Calculated properties

Q: What does DFT-PBEsol give for Al_Co^{0} in CoAl5 in I4/mcm (periodic cell with 24 atoms)?
A: The electronic DOS in a window of about ±0.4 eV centered on the Fermi energy is 0.347 states/eV per atom.

Task: estimate the DFT-r2SCAN result for the (11-20) surface of Mg2Pd4AuBi in R-3m (11.3 Å film).
Answer: surface energy 0.94 J/m2

Q: What does DFT-PBEsol give for Au_Co in Ti2Mn2IrCoGe2 in P-4m2 (1 out of 4)?
A: The energy of substitution is 2.03 eV.

Task: estimate the DFT-PBEsol result for HfZr3SiC2 in Cmcm.
Answer: theoretical band gap 0.00 eV

Task: estimate the DFT-r2SCAN result for Pd3Pt3NiSn in Amm2.
Answer: ΔH_f -0.20 eV atom⁻¹

Task: estimate the vdW-DF3-opt1 result for D022 TaPd3.
Answer: electronic DOS in a window of about ±0.4 eV centered on the Fermi energy 0.405 states/eV per atom

Task: estimate the MGGAC result for the (100) surface of Cu2HgSiS4 in I-42m (5.4 Å film).
Answer: ionization potential (IP) 6.06 eV

Task: estimate the r2SCAN-L result for ordered SnS0.25Se1.75 in Cm (remark: doubtful).
Answer: effective mass of electrons 0.36 m_e

Q: What does N12 give for a Sc5ZrSb6(010) slab in C2/m (film 18.4 angstroms in thickness)?
A: The workfunction is 3.60 eV.

Task: estimate the DFT (LDA) result for a ScBi3Se6(010) slab in P21/m (film 4.0 angstroms in thickness).
Answer: theoretical E_g (direct) 1.363 eV

Q: What does vdW-DF-cx give for an InBi(010) slab in Pmmn (film 14.1 angstroms in thickness)?
A: The workfunction is 4.04 eV.

Q: What does DFT-HSE06 give for the (001) surface of Pt8In in I4/mmm (7.9 Å film)?
A: The theoretical band gap is 0.00 eV.

Q: What does DFT-PBEsol give for Ga substituting for In in Sc10In3Te3 in P-62m (1 in 6)?
A: The electronic DOS in a window of about ±0.4 eV centered on the Fermi energy is 0.844 states/eV per atom.

Task: estimate the HSE12s result for Si substituting for P in BaGaP2O8 in C2/m (1 in 6).
Answer: electronic DOS in a window of about ±0.4 eV centered on the Fermi energy 0.483 states/eV per atom

Q: What does PBEsol+DMFT give for Pt_Al in MnAl in Pm-3m (1 out of 16)?
A: The largest long-lived d-shell local moment in the paramagnetic state is 2.725 μ_B and the largest instantaneous d-shell magnetic moment is 3.078 μ_B.

Task: estimate the mBEEF result for CuAl2-type Ta2Ni in I4/mcm.
Answer: electronic DOS in a window of about ±0.2 eV centered on the Fermi energy 0.976 states/eV per atom

Q: What does DFT-r2SCAN give for Co substituting for Sn in Ta3Sn in Pm-3n (25% Co)?
A: The electronic DOS in a window of about ±0.4 eV centered on the Fermi energy is 1.101 states/eV per atom.

Task: estimate the BLYP result for a (100) film of Fe2Pd3Ni (about 12 Å thick ({112} on the underlying tetragonal axes)).
Answer: magnetic moment 1.32 μB per atom

Task: estimate the DFT-PBEsol result for V_O^{0} (3-fold site) in CaSn2O5 in Cmcm (periodic cell with 48 atoms) (remark: doubtful).
Answer: theoretical widest gap in the density of states around E_F 0.975 eV

Task: estimate the rSCAN result for a nanosheet of matlockite-type BiOCl (thickness 1 layer).
Answer: harmonic mean of the directional hole effective masses 0.778 m_e

Q: What does DFT-r2SCAN give for Sn4S7O in R3m?
A: The mean atomic volume is 22.4 Å³ per atom.

Q: What does SevenNet-0 (machine-learned potential) give for the (110) surface of Hf3Ru2Ni in P4/mmm (4.5 Å film)?
A: The surface energy is 1.52 J/m2.

Task: estimate the HISS result for Ti2Pt9Pd in P4/mmm.
Answer: electronic DOS in a window of about ±0.4 eV centered on the Fermi energy 0.511 states/eV per atom

Q: What does BEEF-vdW give for a MoNi4(101) slab in I4/m (film 6.0 angstroms in thickness) (remark: doubtful: it includes the strain energy of another functional's geometry)?
A: The surface energy is 2.72 J/m2.

Task: estimate the DFT-r2SCAN result for V_K^{0} in K2FeC4O4 in Fddd (periodic cell with 44 atoms).
Answer: total magnetization of the cell 1 μ_B and max. atomic spin moment m_s 0.473 μ_B

Task: estimate the DFT-r2SCAN result for a neutral N interstitial in Mg9In2Al in P4/mmm (48-atom cell).
Answer: electronic DOS in a window of about ±0.4 eV centered on the Fermi energy 0.383 states/eV per atom

Q: What does SCAN+rVV10 give for P_i^{0} in La2Pd5P2 in P4/mmm (periodic cell with 36 atoms)?
A: The electronic DOS in a window of about ±0.4 eV centered on the Fermi energy is 0.298 states/eV per atom.

Task: estimate the HSE03 result for a TiMo2(10-11) slab in P-3m1 (film 8.9 angstroms in thickness).
Answer: electronic DOS in a window of about ±0.2 eV centered on the Fermi energy 1.007 states/eV per atom

Q: What does revTPSS give for fluorite-type PtSn2 in Fm-3m?
A: The electronic DOS in a window of about ±0.4 eV centered on the Fermi energy is 0.370 states/eV per atom.

Task: estimate the DFT-PBEsol result for LuNiGa2 in Cmcm.
Answer: ΔH_f -0.68 eV atom⁻¹

Q: What does DFT-PBEsol give for a TiAu2Zn2(001) slab in Cmcm (film 6.5 angstroms in thickness)?
A: The workfunction is 4.49 eV.

Task: estimate the r2SCAN+D3(BJ)-ATM result for a Nb2Ir2In(101) slab in P4/mbm (film 9.6 angstroms in thickness).
Answer: theoretical band gap 0.00 eV